r²SCAN predicts that ZnNi2Mn [Fm-3m, cubic] has a wavelength of the dip in reflectivity of 420 nm and a reflectance at the dip of 38 %.

r²SCAN predicts that Ca2ZrIr4Ga3 [P-4m2] has a wavelength of the dip in reflectivity of 450 nm and a reflectance at the dip of 43 %.

r²SCAN predicts that AlIrV6 [Amm2, orthorhombic] has a wavelength of the dip in reflectivity of 480 nm and a reflectance at the dip of 54 %.

r²SCAN predicts that Heusler InPd2Gd has a wavelength of the dip in reflectivity of 470 nm and a reflectance at the dip of 22 %.